monolayer HfSe2 supported by a polar CuBiP2Se6 monolayer, √3×√3 on 1×1 cells, rotated by 30°, the polar layer strained to fit, the polar layer's dipole towards HfSe2, which lies on its side with the Cu by rev-vdW-DF2 (remark: not checked against measurements) => conduction band offset (HfSe2's edge minus the polar layer's) -0.789 eV, conduction band edge of HfSe2 relative to the vacuum below the polar layer -5.386 eV